Crystal & System & Method & Closest Hf–Mo distance [Å] & Structural deformation energy of the sheet [eV] \\
\hline
one Hf atom on free-standing monolayer 1H-MoS2 with Re in place of one Mo & at the transition state for passing through & r2SCAN+rVV10 & 2.91 & 7.64 \\